high-temperature hexagonal BaAl<sub>2</sub>O<sub>4</sub>; WC (remark: doubtful: it includes the strain energy of another functional's geometry); formation energy -3.05 eV/atom [experiment: BaAl2O4 (P63): formation enthalpy = -557.88 kcal/mol (298 K)]
NaLiTa<sub>2</sub>S<sub>4</sub> (P-3m1); GGA-PBEsol; formation energy -1.33 eV/atom